{"formula": "LaPS4", "sg": "I41/acd", "case": "at 300 K", "xc": "r²SCAN+rVV10", "phonon frequency below which 50% of the heat is carried for a grain size of 100 nm [cm-1]": 37, "phonon frequency below which 90% of the heat is carried for a grain size of 100 nm [cm-1]": 82}
{"formula": "rock-salt praseodymium nitride", "sg": "Fm-3m", "xc": "r²SCAN + SOC", "remark": "The undoped crystal's own electrons and holes change the coefficient by 10 μV/K or more up to 10¹⁹ per cm³ at 300 K, up to 10²⁰ at 600 K and up to 10²⁰ at 900 K, and the second set's often at heavier doping and lower temperature too. Those values, of which some even have their sign reversed, hang on the gap, and on giving electrons and holes the same relaxation time. r2SCAN usually makes a gap too narrow. In the DFT code and without spin-orbit coupling, HSE06 gives these bands a gap of 0.54 eV", "thermopower of the undoped material at 300 K assuming DOS-proportional scattering [uV/K]": -124, "thermopower of the undoped material at 600 K assuming DOS-proportional scattering [uV/K]": -96, "thermopower of the undoped material at 900 K assuming DOS-proportional scattering [uV/K]": -86}
{"formula": "WTeSe", "sg": "C2/m", "case": "at 600 K", "xc": "r²SCAN+rVV10", "median free path of the heat carriers [nm]": 28, "median phonon group velocity (heat-carrying modes) [km/s]": 2.2, "median lifetime of heat-carrying phonons [ps]": 9.7}
{"formula": "monoclinic GaAl2N3", "sg": "Cc", "case": "at 600 K", "xc": "DFT (r2SCAN)", "lattice contribution to the thermal conductivity along a within one grain of size 100 nm [W m-1 K-1]": 18, "κ_L ∥ b (within one 100 nm grain) [W m-1 K-1]": 15, "intragranular κ_lat along the c axis (grain size 100 nm) [W m-1 K-1]": 20}
{"formula": "monoclinic CaPd2F6", "sg": "C2/c", "case": "electrons as charge carriers", "xc": "HSE06 + SOC", "600 K Seebeck coefficient when doped to 1e+18 carriers per cubic centimeter [uV/K]": -762, "600 K Seebeck coefficient when doped to 1e+19 carriers per cubic centimeter [uV/K]": -563, "600 K Seebeck coefficient when doped to 1e+20 carriers per cubic centimeter [uV/K]": -366, "600 K Seebeck coefficient when doped to 1e+21 carriers per cubic centimeter [uV/K]": -172}
{"formula": "epsilon-GaTe", "sg": "P-6m2", "xc": "r²SCAN and r²SCAN+rVV10", "remark": "signs depend on the cell's orientation", "ionic contribution to the clamped EO tensor element r22 [pm/V]": -0.08}
{"formula": "PdBr2", "sg": "C2/c", "case": "holes", "xc": "r²SCAN + SOC", "remark": "The undoped crystal's own electrons and holes change the coefficient by 10 μV/K or more up to 10¹⁸ per cm³ at 600 K and up to 10¹⁹ at 900 K, and the second set's often at heavier doping and lower temperature too. Those values, of which some even have their sign reversed, hang on the gap, and on giving electrons and holes the same relaxation time. r2SCAN usually makes a gap too narrow. HSE06 gives these bands a gap of 1.84 eV", "peak relaxation-time-normalized power factor at 300 K with S at least 100 μV K⁻¹ in absolute value [×10¹⁰ W/(m K² s)]": 8.9}
{"formula": "rhombohedral beryllium sulfide (BeS)", "sg": "R3m", "case": "at 300 K", "xc": "DFT (r2SCAN)", "median free path of the heat carriers [nm]": 190, "median phonon group velocity (heat-carrying modes) [km/s]": 4.8, "median lifetime of heat-carrying phonons [ps]": 36}
{"formula": "monoclinic bismuth diselenide (BiSe2)", "sg": "C2/m", "xc": "r²SCAN+rVV10", "pressure coefficient of the highest-frequency mode [cm-1/GPa]": 3.3, "Grüneisen parameter γ_i of the highest-wavenumber mode": 0.34, "minimum phonon Gruneisen parameter with a low-frequency cutoff of 50 cm-1": -0.4, "B [GPa]": 27}
{"formula": "triclinic La3TaO7", "sg": "P-1", "case": "at 300 K", "xc": "DFT (r2SCAN)", "lattice contribution to the thermal conductivity along a within one grain of size 100 nm [W m-1 K-1]": 2.5, "κ_L ∥ b (within one 100 nm grain) [W m-1 K-1]": 2.2, "intragranular κ_lat along the c axis (grain size 100 nm) [W m-1 K-1]": 3.5}
{"formula": "monoclinic yttrium carbodiimide (Y2(CN2)3)", "sg": "C2/m", "case": "electrons as charge carriers", "xc": "HSE06 + SOC", "300 K Seebeck coefficient when doped to 1e+18 carriers per cubic centimeter [uV/K]": -593, "300 K Seebeck coefficient when doped to 1e+19 carriers per cubic centimeter [uV/K]": -394, "300 K Seebeck coefficient when doped to 1e+20 carriers per cubic centimeter [uV/K]": -197, "300 K Seebeck coefficient when doped to 1e+21 carriers per cubic centimeter [uV/K]": -35}
{"formula": "cubic Pt7Cu", "sg": "Fm-3m", "xc": "PBEsol + SOC", "room-temperature resistivity [micro-ohm cm]": 12.0}
{"formula": "tetragonal BaCaGe", "sg": "P4/nmm", "xc": "DFT (r2SCAN)", "Ba root mean square displacement (1D RMSD) at 0 K [Å]": 0.048, "Ca root mean square displacement (1D RMSD) at 0 K [Å]": 0.054, "Ge root mean square displacement (1D RMSD) at 0 K [Å]": 0.048}
{"formula": "Sr2HfZrO6", "sg": "Fm-3m", "case": "electrons", "xc": "HSE06 + SOC", "600 K Seebeck coefficient when doped to 1e+18 carriers per cubic centimeter [uV/K]": -601, "600 K Seebeck coefficient when doped to 1e+19 carriers per cubic centimeter [uV/K]": -404, "600 K Seebeck coefficient when doped to 1e+20 carriers per cubic centimeter [uV/K]": -219, "600 K Seebeck coefficient when doped to 1e+21 carriers per cubic centimeter [uV/K]": -83}
{"formula": "trigonal Mg2Al2Se5", "sg": "P-3m1", "case": "at 300 K", "xc": "r²SCAN+rVV10", "size of cubic forces relative to harmonic forces in per cent for classical thermal motion": 20, "percent 4-phonon contribution to τ⁻¹ of heat-carrying phonons": 7, "percentage of lattice thermal conductivity from wave-like tunnelling": 2}
{"formula": "monoclinic FePSe", "sg": "P21/c", "case": "p-type transport", "xc": "r²SCAN + SOC", "remark": "The undoped crystal's own electrons and holes change the coefficient by 10 μV/K or more up to 10¹⁹ per cm³ at 900 K, and the second set's often at heavier doping and lower temperature too. Those values, of which some even have their sign reversed, hang on the gap, and on giving electrons and holes the same relaxation time. r2SCAN usually makes a gap too narrow", "maximum PF/τ at 300 K [×10¹⁰ W/(m K² s)]": 26, "maximum PF/τ at 600 K [×10¹⁰ W/(m K² s)]": 27, "maximum PF/τ at 900 K [×10¹⁰ W/(m K² s)]": 25}
{"formula": "α-Ta2C", "sg": "P-3m1", "xc": "HSE06 + SOC", "intrinsic a-axis thermopower at 300 K [uV/K]": -34, "intrinsic a-axis thermopower at 600 K [uV/K]": -62, "intrinsic a-axis thermopower at 900 K [uV/K]": -79, "c-axis Seebeck coefficient α_c (undoped, T = 300 K) [uV/K]": -31, "c-axis Seebeck coefficient α_c (undoped, T = 600 K) [uV/K]": -58, "c-axis Seebeck coefficient α_c (undoped, T = 900 K) [uV/K]": -76}
{"formula": "monoclinic Cu2CdSiSeS3", "sg": "Cm", "xc": "DFT (r2SCAN)", "remark": "signs depend on the cell's orientation", "electro-optic coefficient r53 [pm/V]": -0.27, "electro-optic coefficient r31 [pm/V]": -0.26, "electro-optic coefficient r62 [pm/V]": -0.09, "electro-optic coefficient r21 [pm/V]": -0.05}
{"formula": "Tl2SiSe3", "sg": "P-1", "xc": "r²SCAN+rVV10", "calculated bandgap energy [eV]": 1.73, "lab value": "Tl2SiSe3 (phase not stated): band gap = 2.1 eV"}
{"formula": "rhombohedral CsK2Ag3Bi2", "sg": "R-3m", "xc": "r²SCAN+rVV10", "remark": "without LO-TO splitting", "top zone-centre optical mode [cm-1]": 179}
{"formula": "Tl2TiF6", "sg": "P-3m1", "case": "electrons", "xc": "HSE06 + SOC", "remark": "The electrons are so heavy that they may hop rather than move in bands, which the calculation assumes", "300 K Seebeck coefficient when doped to 1e+18 carriers per cubic centimeter [uV/K]": -842, "300 K Seebeck coefficient when doped to 1e+19 carriers per cubic centimeter [uV/K]": -644, "300 K Seebeck coefficient when doped to 1e+20 carriers per cubic centimeter [uV/K]": -446, "300 K Seebeck coefficient when doped to 1e+21 carriers per cubic centimeter [uV/K]": -254}
{"formula": "La3CuO6", "sg": "P2/m", "xc": "DFT (r2SCAN)", "pressure coefficient of the highest-frequency mode [cm-1/GPa]": 5.1, "Grüneisen parameter γ_i of the highest-wavenumber mode": 1.07, "minimum phonon Gruneisen parameter with a low-frequency cutoff of 50 cm-1": 0.74, "B [GPa]": 126}
{"formula": "PbZrO3", "sg": "R-3", "xc": "r²SCAN+rVV10", "remark": "without LO-TO splitting", "top zone-centre optical mode [cm-1]": 650}
{"formula": "rhombohedral Ca3RuO6", "sg": "R-3", "case": "at 600 K", "xc": "DFT (r2SCAN)", "remark": "metallic, and in good metals electrons carry most of the heat; the lattice part leaves out scattering by electrons, so may be too high", "lattice thermal conductivity along the a axis [W m-1 K-1]": 3.5, "LTC along the b-axis [W m-1 K-1]": 3.5, "lattice thermal conductivity along the c axis [W m-1 K-1]": 2.9}